Simulation summary

Q: What does PBEsol give for MgVO3 (space group R-3) (spins ferromagnetic)?
A: The total magnetic moment per atom is 0.2 μB per atom.